Calculated properties

Formula & Space group & Case & Method & Computed smallest direct gap [eV] \\
\hline
(100) Mg$_{2}$ZnS$_{2}$Se surface & Cmc2$_{1}$ & film thickness 11.9 Å & DFT-HSE06 & 3.825 \\
SnSeTe & Pnma & (010) surface, 6.0 Å film & rev-vdW-DF2 & 0.644 \\
(110) AgHS surface & Ama2 & film thickness 4.3 Å & DFT (LDA) & 2.727 \\
HfW2O8 & P-3m1 & - & HISS & 6.142 \\